{"compound": "TiGeC2", "space_group": "P63mc", "method": "PET-MAD-S 1.6 (machine-learned potential)", "incompressibility [GPa]": 161}
{"compound": "TiNbSi4", "space_group": "F222", "method": "PET-OMat-S (machine-learned potential)", "incompressibility [GPa]": 157}
{"compound": "Al2In3ScN6", "space_group": "Cm", "method": "PET-OMAD-S (machine-learned potential)", "incompressibility [GPa]": 151}
{"compound": "V2Co3Cu3", "space_group": "C2/m", "method": "PET-OMat-S (machine-learned potential)", "incompressibility [GPa]": 185}